Calculated properties

GGA-PBEsol gives ordered Cd0.4Zn0.6S0.4Se0.6 (Imm2, no. 44) ((001) plane strained biaxially by +1%) (remark: doubtful) a mean electronic relative permittivity of 7.176 and a long-wavelength refractive index (mean over directions) of 2.679.

GGA-PBEsol predicts that NaSbS2 (R3m) (remark: doubtful) has a mean electronic relative permittivity of 9.806 and a long-wavelength refractive index (mean over directions) of 3.131.

GGA-PBEsol gives CsRbAgSb (Ama2, no. 40) ((001) plane strained biaxially by +3%) (remark: doubtful) a mean electronic relative permittivity of 6.916 and a long-wavelength refractive index (mean over directions) of 2.630.

r2SCAN+D3(BJ)-ATM predicts that MgZn5S3Se3 (P3m1, no. 156) has a mean electronic relative permittivity of 5.510, a long-wavelength refractive index (mean over directions) of 2.347 and a birefringence (extraordinary less ordinary index) of -0.014.

r2SCAN+D3(BJ)-ATM gives SrTeSO6 (R3, no. 146) a mean electronic relative permittivity of 2.378, a long-wavelength refractive index (mean over directions) of 1.542 and a birefringence (extraordinary less ordinary index) of 0.017.

LDA predicts that PbSiTeO6 (P312, no. 149) has a mean electronic relative permittivity of 4.246, a long-wavelength refractive index (mean over directions) of 2.061 and a birefringence (extraordinary less ordinary index) of 0.004.

r2SCAN+D3(BJ)-ATM gives Rb3Bi3Te2SSe3 (Cm, no. 8) a mean electronic relative permittivity of 8.465 and a long-wavelength refractive index (mean over directions) of 2.909.

EV93 gives SrCa2Sb2 (P-3m1, no. 164) a mean electronic relative permittivity of 7.558 and a long-wavelength refractive index (mean over directions) of 2.749.

GGA-PBEsol gives CaPbF6 (R-3, no. 148) (remark: doubtful: it relaxed to a cell whose proportions differ from the given one's by over 8%) a mean electronic relative permittivity of 2.176, a long-wavelength refractive index (mean over directions) of 1.475 and a birefringence (extraordinary less ordinary index) of 0.007.

GGA-PBEsol gives ordered Mg0.5Zn0.5Se0.75Te0.25 (R3m, no. 160) (remark: doubtful) a mean electronic relative permittivity of 6.417 and a long-wavelength refractive index (mean over directions) of 2.533.

GGA-PBEsol gives RbTaF6 (Fm-3m) a mean electronic relative permittivity of 1.722, a long-wavelength refractive index (mean over directions) of 1.312, a birefringence (extraordinary less ordinary index) of 0.000 and a lowest optical phonon at the zone centre (negative if imaginary) of 20.00 cm⁻¹.

GGA-PBEsol predicts that MgTlSb (P4/nmm, no. 129) (remark: doubtful) has a mean electronic relative permittivity of 27.86, a mean lattice thermal conductivity at 300 K of 1.254 W/(m K), a lattice thermal conductivity across the c axis at 300 K of 1.524 W/(m K), a lattice thermal conductivity along the c axis at 300 K of 0.715 W/(m K), a mean lattice thermal conductivity at 300 K with a single isotope of each element of 1.266 W/(m K) and a long-wavelength refractive index (mean over directions) of 5.278.

r2SCAN+D3(BJ)-ATM predicts that RbCdBiI6 (P312, no. 149) (3 GPa) has a mean electronic relative permittivity of 4.762, a long-wavelength refractive index (mean over directions) of 2.182 and a birefringence (extraordinary less ordinary index) of -0.138.

LDA predicts that Cs3AgBr4 (Pm-3m, no. 221) (remark: doubtful) has a mean electronic relative permittivity of 3.640 and a long-wavelength refractive index (mean over directions) of 1.908.

r2SCAN+D4 gives ordered Mg0.25Cd0.75S (P-43m, no. 215) a mean electronic relative permittivity of 4.947, a long-wavelength refractive index (mean over directions) of 2.224 and a birefringence (extraordinary less ordinary index) of 0.000.

GGA-PBEsol predicts that GeSiO4 (Cmmm) has a mean electronic relative permittivity of 3.928 and a long-wavelength refractive index (mean over directions) of 1.982.